Crystal, Space group, System, Theory, Remark, A_dip(⁴⁷Ti) (A∥ = A_iso + 2A_dip) [MHz]
wurtzite AlN, P63mc, "S on N's site next to Ti on Al's site, charge 0, spin 1, about C3v symmetry, nucleus: Ti with 4 N at 2.04 to 2.42 Å and 1 S at 2.35 Å, part of the defect and with the most spin", PBEsol on HSE06 geometries, "transition-metal guests' couplings missed their lab check; the orbital term is left out, and may be large", -5.28
rutile (TiO2), -, "(Ga_Ti + H_i) complex, charge -1, spin 1/2, about C1 symmetry, nucleus: Ti with 6 O at 1.95 to 2.04 Å, with the most spin", DD-PBE0 on HSE06 geometries, "hardly checked against measurements for such a metal; the orbital term is left out, and may be large", 10.6
monoclinic HfO2, -, "(Ti_Hf + Zr_Hf) complex, charge -2, spin 1, about C1 symmetry, nucleus: Ti with 7 O at 2.14 to 2.34 Å, part of the defect and with the most spin", DD-PBE0 on HSE06 geometries, "transition-metal guests' couplings missed their lab check; the orbital term is left out, and may be large", -3.04
bixbyite In2O3, Ia-3, "Mg on In's site next to Ti on In's site, charge +1, spin 1/2, on the In site with 6 O at a mean 2.18 Å and the In site with 6 O at a mean 2.19 Å, about C1 symmetry, nucleus: Ti with 6 O at 1.93 to 2.06 Å, part of the defect, 1.93 Å from the atom with the most spin", hybrid DFT (HSE06), "transition-metal guests' couplings missed their lab check; a lower, rearranged state exists; the orbital term is left out, and may be large", -0.18